When monoclinic AlCo<sub>2</sub>Ru<sub>2</sub>Ti<sub>3</sub> [C2/m, no. 12] is calculated with r²SCAN+rVV10 (remark: doubtful: it includes the strain energy of another functional's geometry), the formation energy referenced to the I4/mmm phases of Ti<sub>3</sub>Ru<sub>4</sub>Al and Ti<sub>3</sub>Co<sub>4</sub>Al is 22.27 meV/atom.